Calculated properties

Within ωB97M-V//r²SCAN+rVV10, Zr(NMe2)4 adsorbed on amorphous SiO2 with 4.1 OH per nm² (coverage 0.69 per nm², reacted: ZrC8H26N4 (with H2 from the surface, on O)) (remark: the same calculation in r2SCAN+rVV10 missed its lab check; one small patch, and a learned potential made the glass; the surface is metastable, as it has a lower form; other products may be lower) is found to have an E_ads for reactive adsorption from the gas phase (negative if exothermic) of -3.75 eV.
acetylacetone (enol) adsorbed on bare Si(100), with buckled dimers (p(2×2)) (coverage 0.85 per nm², reacted: split into C5H7O (on Si) and OH (on Si), 1 C-O bond opened) was studied in rev-vdW-DF2//r²SCAN+rVV10 (remark: the same calculation in r2SCAN+rVV10 missed its lab check; other products may be lower), where its E_ads for reactive adsorption from the gas phase (negative if exothermic) equals -3.20 eV.